Calculated properties

1. Zr4FePt (space group I422, No. 97): r2SCAN density of states at the Fermi energy 0.99 per eV per atom
2. LaPd2Au (space group P4/mmm, No. 123): r2SCAN minimum lanthanum–palladium bond distance d_min 3.00 Å, minimum palladium–gold bond distance d_min 3.00 Å
3. InSb3Se6 (space group P21/m, No. 11): r2SCAN+rVV10 average net Bader charge per In atom 1.21 e, average net Bader charge per Sb atom 0.99 e, average net Bader charge per Se atom -0.69 e
4. Hf3In3Al2 (space group P-62m, No. 189): r2SCAN average net Bader charge per Hf atom 0.91 e, average net Bader charge per In atom -0.48 e, average net Bader charge per Al atom -0.64 e
5. SrCuMn2Se4 (space group Cmcm, No. 63): r2SCAN Sr 4d PDOS at EF (states/eV/Sr atom) 0.090, Cu 3d PDOS at EF (states/eV/Cu atom) 0.43, Mn 3d PDOS at EF (states/eV/Mn atom) 0.25, Se 4p PDOS at EF (states/eV/Se atom) 0.54
6. K3Li2AlF9 (space group P-3m1): r2SCAN interband ε2 at 0.5 eV 7.6, interband ε2 at 0.75 eV 2.7, interband ε2 at 1 eV 0.78, interband ε2 at 1.25 eV 0.35, interband ε2 at 1.5 eV 0.18, interband ε2 at 2 eV 0.03
7. As2Se3 (space group P-31c, No. 163): r2SCAN+rVV10 interband ε2 at 3 eV 25, interband ε2 at 5 eV 6.9
8. Na2Mn3Br6Cl2 (space group R-3m, No. 166): r2SCAN+U+rVV10 electron effective mass mn* (density of states) 5.4 m₀, conduction-band effective DOS at 300 K 3.2e+20 cm^-3, splitting between the lowest CB and the next like-spin CB 0.00 eV, effective hole mass 2.3 m₀, effective hole mass for density of states calculations 2.7 m₀, NV (300 K) 1.1e+20 cm^-3
9. Sc4InSiC2 (space group P-6m2, No. 187): r2SCAN occupation n_3d per Sc atom 1.7, occupation n_5s per In atom 1.3, occupied In 5s band centre relative to EF -4.81 eV, occupation n_5p per In atom 2.3, occupied In 5p band centre relative to EF -1.90 eV, occupation n_3p per Si atom 3.0
10. Zr2SnN (space group R-3m, No. 166): r2SCAN occupation n_4d per Zr atom 2.8, occupied Zr 4d band centre relative to EF -3.03 eV, occupation n_5s per Sn atom 1.4, occupied Sn 5s band centre relative to EF -7.90 eV, occupation n_5p per Sn atom 2.8, occupied Sn 5p band centre relative to EF -3.40 eV
11. Zn3Ga2Al (space group P63/mmc, No. 194): r2SCAN ωp 9.85 eV, RMS Fermi velocity 13.6 ×10⁵ m/s, product of electrical resistivity ρ and carrier mean free path λ 7.45 ×10⁻¹⁶ Ω m², smallest principal plasma frequency 9.40 eV, plasma frequency along the direction where it is highest 10.69 eV, resistivity scaling figure of merit ρλ for the best axis 7.32 ×10⁻¹⁶ Ω m²
12. Y3AsSe6 (space group Cmc21, No. 36): r2SCAN+rVV10 bulk modulus B 53.1 GPa